Computed values

DFT (PBEsol) predicts that VErO$_3$ (space group Pm-3m, cubic) has a crystal density of 8.254 g/cm^3, an average nearest-neighbor distance of 2.041 Å, an a-axis lattice constant of 3.769 Å and an avg. NN distance at the Er site (12 neighbors) of 2.665 Å.
DFT (PBE) predicts that Co3NiSi8 (space group Pm-3m) (+2.4% uniaxial strain along [001]) has a crystal density of 4.878 g/cm^3, an average nearest-neighbor distance of 2.330 Å, a min. Co–1NN distance of 2.327 Å, a largest Co–ligand distance in the first coordination shell of 2.331 Å and a mean strain normal to the load axis of -0.947 %.
Measurements on NiSi (B31 (MnP type), Pnma) find a density of 5.86 g/cm³. DFT (PBE) gives B20 NiSi a crystal density of 6.247 g/cm^3, an average nearest-neighbor distance of 2.366 Å, an a-axis lattice constant of 4.519 Å and an avg. NN distance at the Ni site (13 neighbors) of 2.588 Å.
DFT (PBE) gives L12 Pd$_3$Co a crystal density of 10.87 g/cm^3, an average nearest-neighbor distance of 2.733 Å, an a-axis lattice constant of 3.866 Å and an avg. NN distance at the Co site (12 neighbors) of 2.733 Å.